a cluster of 5 Sb atoms on TiN(111) where the next N layer is replaced in full by NH (adsorbed without reacting with the surface) was studied in r2SCAN+rVV10 (remark: this method missed its lab check; an idealized termination), where its energy of the heaped or upright form less the flat-lying form equals 0.31 eV.